Computed values

r²SCAN run on NbSe₂, two-dimensional (2D) nanosheet, two layers, turned 180°, Se over Se finished: E_vac − EF = 5.70 eV
PBE run on PdPtBiSn (P3m1), 1 + 1 superlattice finished: electronic DOS in a window of about ±0.4 eV centered on the Fermi energy = 0.463 states/eV per atom
PBEsol run on Fe₂Sb₂PS (Pm) finished: crystallographic density Dx = 7.220 g cm⁻³, average distance from each atom to its closest neighbor = 2.318 angstrom, a = 5.189 angstrom, unit-cell edge length b = 3.111 angstrom, c = 5.959 angstrom, conventional unit cell angle β = 90.58 degrees
PBEsol run on SnCdSeS (R3̄m), 2 + 2 superlattice finished: mean atomic volume = 23.1 Å³ per atom